Calculated properties

Within r²SCAN molecular dynamics, the recoil ejection of H from the surface of Si(100)-(2×1), with one H on each dimer atom, then modified (added HCl: 3.4 per nm²) (kick along the outward normal to the H atom, which has 1 H-Si bond to the surface and lies 2.10 Å below the highest atom, 1.18 nm² cell at 0 K, one trajectory after a recoil of 3.711 eV) is found to have a local magnetic moment in the atomic spheres of the H at 2.14 fs of 0.00 μ_B, a local magnetic moment in the atomic spheres of the H at 4.96 fs of 0.00 μ_B, a local magnetic moment in the atomic spheres of the H at 9.23 fs of 0.33 μ_B, a local magnetic moment in the atomic spheres of the H at 15.25 fs of 0.36 μ_B, a local magnetic moment in the atomic spheres of the H at 22.88 fs of 0.38 μ_B and a local magnetic moment in the atomic spheres of the H at 33.13 fs of 0.38 μ_B.
The recoil ejection of H from the surface of hydroxylated m-ZrO2(001), 7.5 OH nm⁻² in bridging sites (PKA: outermost H with 1 H–O bond to the surface, E_PKA = 6.695 eV, direction: outward normal, cell: 1.07 nm², temperature: 0 K, one trajectory) was studied in r²SCAN molecular dynamics, where its local magnetic moment in the atomic spheres of the H at 1.56 fs equals 0.00 μ_B, its local magnetic moment in the atomic spheres of the H at 3.48 fs equals 0.00 μ_B, its local magnetic moment in the atomic spheres of the H at 6.55 fs equals 0.29 μ_B, its local magnetic moment in the atomic spheres of the H at 11.37 fs equals 0.37 μ_B and its local magnetic moment in the atomic spheres of the H at 16.3 fs equals 0.38 μ_B.